## hydroxylated m-HfO2(-111) (2.3 terminal OH and 2.3 μ-OH per nm²), band of the antisymmetric Hf-O stretch of O bonded to three Hf and Ru (the higher in wavenumber of 2 such; one mode per cell) at the reacting site after the step O-H* + RuCp2 → O-Ru(C5H5)* + CpH, 1.3 nm² per periodic cell
PBEsol results
remark: such values missed their lab check in r2SCAN+rVV10; the product may have lower forms; less sure, as it couples to atoms that were held
harmonic vibrational wavenumber ν̃: 585 1/cm

## alpha-Al2O3 [R-3c], C on O's site next to Zn on Al's site, charge +1, C1 symmetry, local vibrational mode: the only one
RPBE at r²SCAN's lattice results
remark: its lab check passed, but had no case like this; may lie within the host's longitudinal optical band
ω_harm: 903 1/cm

## cubic Y2O3, silicon atom occupying an yttrium lattice site next to an oxygen interstitial, charge -1, C1 symmetry, local vibrational mode: the 2nd highest of 5 found about its light atoms
PBEsol at r²SCAN's lattice results
remark: its lab check passed, but had no case like this
ω_harm: 860 1/cm

## w-AlN, nitrogen interstitial next to a nitrogen interstitial, charge -1, C1 symmetry, local vibrational mode: the 3rd highest of 3 found about its light atoms
r²SCAN results
remark: the defect has a further local mode, which wasn't calculated
ω_harm: 989 1/cm
harmonic vibrational wavenumber after double ¹⁴N → ¹⁵N substitution of the defect's two N atoms: 977 1/cm

## zinc-blende SiGe [F-43m], phosphorus atom occupying a germanium lattice site next to oxygen in an interstitial position, an ordered alloy, charge -1, C2v symmetry, local vibrational mode: the 2nd highest of 8
RPBE at r²SCAN's lattice results
vibrational wavenumber in the harmonic approximation using a cell with 64 sites and a single k point: 547 1/cm

## B3 AlAs, oxygen atom occupying an arsenic lattice site next to an aluminum vacancy, charge 0, C3v symmetry, local vibrational mode: the 5th highest of 5, 2-fold degenerate, in a phonon gap
r²SCAN results
remark: its lab check passed, but had no case like this; the ground state's spin is unsure
ω_harm: 243 1/cm
harmonic vibrational frequency with ¹⁸O substituted for ¹⁶O at the defect O atom: 242 1/cm

## hexagonal La2O3 [P-3m1], oxygen interstitial next to an oxygen interstitial, charge -2, at a 6-fold site of O, C1 symmetry, local vibrational mode: the highest of 6, mainly a stretch of O-O
PBEsol at r²SCAN's lattice results
remark: its lab check passed, but had no case like this
vibrational wavenumber in the harmonic approximation using a cell with 70 sites and a single k point: 893 1/cm

## amorphous SiO2 with 4.1 OH per nm², band of the bend of OH bonded to Si (the lower in wavenumber of 2 such; 4 modes per cell) at the reacting site before the step O-H* + SiMe3Cl → O-SiMe3* + HCl, 1.5 nm² cell
r²SCAN+rVV10 results
remark: such values missed their lab check in r2SCAN+rVV10; one small patch, and a learned potential made the glass
harmonic freq. (intensity-weighted avg.): 872 1/cm